Ca4PBr5 (C2/m) was studied in r²SCAN+rVV10, where its nearest-neighbour Ca–P distance equals 2.81 angstrom and its nearest-neighbour Ca–Br distance equals 2.87 angstrom.

HfTi2Ru3 (P4/mmm) was studied in r2SCAN, where its nearest-neighbour Ti–Ru distance equals 2.67 angstrom and its nearest-neighbour Hf–Ru distance equals 2.76 angstrom.

monoclinic CsCuTe (No. 12) was studied in r²SCAN+rVV10, where its first-neighbor distance r(Cu–Cu) equals 2.52 angstrom, its nearest-neighbour Cu–Te distance equals 2.58 angstrom and its nearest-neighbour Cs–Cu distance equals 3.39 angstrom.

monoclinic ScB3O6 (No. 5) was studied in r2SCAN, where its nearest-neighbour B–O distance equals 1.33 angstrom and its nearest-neighbour Sc–O distance equals 2.08 angstrom.

Within r²SCAN+U, tetragonal NaBiMoReO8 (No. 82) is found to have a nearest-neighbour Mo–O distance of 1.78 angstrom, a nearest-neighbour Re–O distance of 1.78 angstrom, a nearest-neighbour Bi–O distance of 2.43 angstrom and a nearest-neighbour Na–O distance of 2.53 angstrom.

Within r2SCAN, monoclinic NbVRu2Sb2 (No. 6) is found to have a nearest-neighbour Ru–Sb distance of 2.59 angstrom, a nearest-neighbour V–Ru distance of 2.59 angstrom and a nearest-neighbour Nb–Ru distance of 2.64 angstrom.

Within r2SCAN, orthorhombic TiMn2Ga3 (No. 65) is found to have a nearest-neighbour Mn–Ga distance of 2.68 angstrom and a nearest-neighbour Ti–Ga distance of 2.72 angstrom.

Within r2SCAN, tetragonal Ta4Fe4Si7 (No. 139) is found to have a nearest-neighbour Fe–Si distance of 2.31 angstrom, a first-neighbor distance r(Si–Si) of 2.37 angstrom and a nearest-neighbour Ta–Si distance of 2.64 angstrom.

Within r2SCAN, orthorhombic Rh3PtSn2 (No. 26) is found to have a nearest-neighbour Rh–Sn distance of 2.62 angstrom and a nearest-neighbour Pt–Sn distance of 2.71 angstrom.

Within r²SCAN+rVV10, rhombohedral LaScTe2 (No. 166) is found to have a nearest-neighbour Sc–Te distance of 2.95 angstrom and a nearest-neighbour La–Te distance of 3.22 angstrom.

trigonal BeTe (beryllium telluride) (No. 164) was studied in r²SCAN+rVV10, where its nearest-neighbour Be–Te distance equals 2.45 angstrom.

monoclinic La5Ag (No. 8) was studied in r2SCAN, where its nearest-neighbour La–Ag distance equals 3.20 angstrom and its first-neighbor distance r(La–La) equals 3.58 angstrom.

monoclinic C4H4Br2CuN8O6 (No. 14) was studied in r²SCAN+rVV10, where its nearest-neighbour C–H distance equals 1.08 angstrom, its first-neighbor distance r(N–N) equals 1.24 angstrom, its nearest-neighbour C–N distance equals 1.30 angstrom, its nearest-neighbour O–Br distance equals 1.64 angstrom and its nearest-neighbour Cu–N distance equals 1.95 angstrom.

Within r²SCAN+rVV10, monoclinic SrGeSe2 (No. 15) is found to have a nearest-neighbour Ge–Se distance of 2.55 angstrom and a nearest-neighbour Sr–Se distance of 3.07 angstrom.

Within r2SCAN, trigonal NaInHfF6 (No. 163) is found to have a nearest-neighbour Hf–F distance of 2.01 angstrom, a nearest-neighbour Na–F distance of 2.30 angstrom and a nearest-neighbour In–F distance of 2.78 angstrom.

HfTiCu2Si4 (P4mm) was studied in r2SCAN, where its nearest-neighbour Cu–Si distance equals 2.38 angstrom, its first-neighbor distance r(Si–Si) equals 2.56 angstrom, its nearest-neighbour Ti–Si distance equals 2.64 angstrom and its nearest-neighbour Hf–Si distance equals 2.71 angstrom.

Within r²SCAN+rVV10, Tl2AlCr2Te6 (C2/m) is found to have a nearest-neighbour Cr–Te distance of 2.74 angstrom, a nearest-neighbour Al–Te distance of 2.77 angstrom and a nearest-neighbour Tl–Te distance of 3.33 angstrom.

Within r²SCAN+U, AcNp2O8 (Cm) is found to have a nearest-neighbour Np–O distance of 1.83 angstrom and a nearest-neighbour Ac–O distance of 2.36 angstrom.

orthorhombic Ti3SnC (No. 63) was studied in r2SCAN, where its nearest-neighbour Ti–C distance equals 2.11 angstrom and its nearest-neighbour Ti–Sn distance equals 2.86 angstrom.

hexagonal Sc2MnRu3 (No. 194) was studied in r2SCAN, where its first-neighbor distance r(Ru–Ru) equals 2.52 angstrom, its nearest-neighbour Mn–Ru distance equals 2.57 angstrom and its first-neighbor distance r(Sc–Sc) equals 2.98 angstrom.

Within r2SCAN, La2CuAu (Pmc21) is found to have a nearest-neighbour Cu–Au distance of 2.84 angstrom, a nearest-neighbour La–Cu distance of 3.07 angstrom and a nearest-neighbour La–Au distance of 3.09 angstrom.

Within r2SCAN, Mg2HfRh5B2 (P4/mbm) is found to have a nearest-neighbour Rh–B distance of 2.16 angstrom, a nearest-neighbour Hf–Rh distance of 2.68 angstrom and a nearest-neighbour Mg–B distance of 2.72 angstrom.

Within r2SCAN, La3PbC (Pm-3m) is found to have a nearest-neighbour La–C distance of 2.62 angstrom and a nearest-neighbour La–Pb distance of 3.70 angstrom.

Within r2SCAN, monoclinic K3ErSc2S6 (No. 12) is found to have a nearest-neighbour Sc–S distance of 2.63 angstrom, a nearest-neighbour Er–S distance of 2.71 angstrom and a nearest-neighbour K–S distance of 3.11 angstrom.